orthorhombic AlInSc2 in Cmmm / r2SCAN meta-GGA / reflectivity at 450 nm 48 % / reflectivity at 550 nm 48 % / reflectivity at 633 nm 49 % / reflectivity at 650 nm 50 %
tetragonal In2MgY2 in P4/mbm / r2SCAN meta-GGA / reflectivity at 450 nm 47 % / reflectivity at 550 nm 48 % / reflectivity at 633 nm 49 % / reflectivity at 650 nm 49 %
tetragonal Ru4CeB4 in I41/acd / r2SCAN meta-GGA / reflectivity at 450 nm 55 % / reflectivity at 550 nm 58 % / reflectivity at 633 nm 59 % / reflectivity at 650 nm 59 %
tetragonal In4Hf2Y in I4/mmm / r2SCAN meta-GGA / reflectivity at 450 nm 51 % / reflectivity at 550 nm 51 % / reflectivity at 633 nm 46 % / reflectivity at 650 nm 46 %
rhombohedral AgPd2B in R3m / r2SCAN meta-GGA / reflectivity at 450 nm 48 % / reflectivity at 550 nm 60 % / reflectivity at 633 nm 58 % / reflectivity at 650 nm 58 %
tetragonal InZn3Sr2Ge4 in P-4m2 / r2SCAN meta-GGA / reflectivity at 450 nm 55 % / reflectivity at 550 nm 54 % / reflectivity at 633 nm 53 % / reflectivity at 650 nm 53 %
hexagonal Zn2FeZr6 in P-62m / r2SCAN meta-GGA / reflectivity at 450 nm 55 % / reflectivity at 550 nm 55 % / reflectivity at 633 nm 55 % / reflectivity at 650 nm 55 %
monoclinic Y6P5Se in C2/m / r2SCAN meta-GGA / reflectivity at 450 nm 34 % / reflectivity at 550 nm 34 % / reflectivity at 633 nm 33 % / reflectivity at 650 nm 33 %
tetragonal CuRu2La3 in P4/mmm / r2SCAN meta-GGA / reflectivity at 450 nm 54 % / reflectivity at 550 nm 57 % / reflectivity at 633 nm 56 % / reflectivity at 650 nm 56 %
tetragonal Cu2Se in P4212 / r2SCAN meta-GGA / reflectivity at 450 nm 33 % / reflectivity at 550 nm 30 % / reflectivity at 633 nm 30 % / reflectivity at 650 nm 31 %
tetragonal CuZr4Ge in I422 / r2SCAN meta-GGA / reflectivity at 450 nm 50 % / reflectivity at 550 nm 51 % / reflectivity at 633 nm 54 % / reflectivity at 650 nm 55 %
orthorhombic NiNbB3 in Cmcm / r2SCAN meta-GGA / reflectivity at 450 nm 51 % / reflectivity at 550 nm 56 % / reflectivity at 633 nm 54 % / reflectivity at 650 nm 53 %
orthorhombic AlGaZn4 in Pmmm / r2SCAN meta-GGA / reflectivity at 450 nm 84 % / reflectivity at 550 nm 77 % / reflectivity at 633 nm 81 % / reflectivity at 650 nm 84 %
tetragonal ZnCa2Ba2 in I4/mmm / r2SCAN meta-GGA / reflectivity at 450 nm 49 % / reflectivity at 550 nm 58 % / reflectivity at 633 nm 66 % / reflectivity at 650 nm 66 %
tetragonal Pt4Ca2Ge3P in P-4m2 / r2SCAN meta-GGA / reflectivity at 450 nm 44 % / reflectivity at 550 nm 55 % / reflectivity at 633 nm 62 % / reflectivity at 650 nm 63 %
cubic Ru4Sc11 in Fm-3m / r2SCAN meta-GGA / reflectivity at 450 nm 51 % / reflectivity at 550 nm 51 % / reflectivity at 633 nm 49 % / reflectivity at 650 nm 49 %
orthorhombic Ga3Ru4Sc in Pmmm / r2SCAN meta-GGA / reflectivity at 450 nm 43 % / reflectivity at 550 nm 37 % / reflectivity at 633 nm 37 % / reflectivity at 650 nm 39 %
tetragonal Pt6YSb in P4/mmm / r2SCAN meta-GGA / reflectivity at 450 nm 58 % / reflectivity at 550 nm 53 % / reflectivity at 633 nm 55 % / reflectivity at 650 nm 54 %
tetragonal AlNi3Y2Ge4 in P-4m2 / r2SCAN meta-GGA / reflectivity at 450 nm 45 % / reflectivity at 550 nm 48 % / reflectivity at 633 nm 48 % / reflectivity at 650 nm 48 %
orthorhombic Ag3Ca3P in Cmcm / r2SCAN meta-GGA / reflectivity at 450 nm 40 % / reflectivity at 550 nm 51 % / reflectivity at 633 nm 57 % / reflectivity at 650 nm 57 %
monoclinic Mo8W2Ta in C2/m / r2SCAN meta-GGA / reflectivity at 450 nm 59 % / reflectivity at 550 nm 57 % / reflectivity at 633 nm 60 % / reflectivity at 650 nm 61 %
Sr3Pt2Sn4 in C2/m / r2SCAN meta-GGA / reflectivity at 450 nm 50 % / reflectivity at 550 nm 57 % / reflectivity at 633 nm 57 % / reflectivity at 650 nm 56 %
Zr4AuZn5 in C2/m / r2SCAN meta-GGA / reflectivity at 450 nm 44 % / reflectivity at 550 nm 46 % / reflectivity at 633 nm 52 % / reflectivity at 650 nm 53 %
monoclinic Zn11PtHf in C2/m / r2SCAN meta-GGA / reflectivity at 450 nm 53 % / reflectivity at 550 nm 55 % / reflectivity at 633 nm 60 % / reflectivity at 650 nm 61 %
monoclinic Ni2NbTeSe2 in P21/m / r2SCAN+rVV10 / reflectivity at 450 nm 44 % / reflectivity at 550 nm 42 % / reflectivity at 633 nm 41 % / reflectivity at 650 nm 40 %
YbSiO3 in Pm-3m / r2SCAN meta-GGA / reflectivity at 450 nm 15 % / reflectivity at 550 nm 14 % / reflectivity at 633 nm 14 % / reflectivity at 650 nm 14 %
orthorhombic Sn2Pt3Sb in Cmcm / r2SCAN meta-GGA / reflectivity at 450 nm 59 % / reflectivity at 550 nm 59 % / reflectivity at 633 nm 58 % / reflectivity at 650 nm 59 %
monoclinic V2NaBr6 in C2/m / r2SCAN+U+rVV10 / reflectivity at 450 nm 13 % / reflectivity at 550 nm 12 % / reflectivity at 633 nm 11 % / reflectivity at 650 nm 12 %
monoclinic Zn5Cu5Ni2 in C2/m / r2SCAN meta-GGA / reflectivity at 450 nm 57 % / reflectivity at 550 nm 68 % / reflectivity at 633 nm 69 % / reflectivity at 650 nm 69 %
monoclinic PtTe2Se2 in C2/m / r2SCAN+rVV10 / reflectivity at 450 nm 42 % / reflectivity at 550 nm 47 % / reflectivity at 633 nm 48 % / reflectivity at 650 nm 48 %
MgPd8Zn2 in C2/m / r2SCAN meta-GGA / reflectivity at 450 nm 56 % / reflectivity at 550 nm 61 % / reflectivity at 633 nm 63 % / reflectivity at 650 nm 64 %
cubic Zn2PtTi in F-43m / r2SCAN meta-GGA / reflectivity at 450 nm 43 % / reflectivity at 550 nm 50 % / reflectivity at 633 nm 57 % / reflectivity at 650 nm 58 %